Computed values

Sc₃ZrO₆ (space group P2₁/m) was studied in r²SCAN, for its lowest face, where its E_surf equals 1.28 J/m^2 and its work function equals 3.21 eV.

A neutral oxygen vacancy (V(O)) in Y₃CuO₆ (space group P1̄) was studied in DFT-r2SCAN, where its M_tot(with vacancy) − M_tot(pristine) equals 2 μ_B.

Within r²SCAN+rVV10, the (102̄) facet of ScTa₃O₉ (space group P2₁/m) is found to have an electron affinity (semilocal DFT) of 4.15 eV and an ionization potential (semilocal DFT) of 8.01 eV.

Pr₂Ti₃O₈Cl₂ (space group Pbcn) was studied in the study of doping limits (r²SCAN, against HSE06's band edges), where its depth of the n-type pinning level below the bottom of the conduction band equals -0.18 eV and its p-type pinning level E_pin − E_VBM equals 1.59 eV.